Task: estimate the DFT-HSE06 result for In$_{2}$MgO$_{4}$ (R3m).
Answer: computed smallest direct gap 2.896 eV